Simulation summary

## orthorhombic Co2Ni3 (Fdd2)
r2SCAN + spin-orbit coupling results
orbital contribution to the Co magnetic moment with spins oriented along the a axis: 0.071 μ_B
m_orb(Co) for M ∥ b: 0.075 μ_B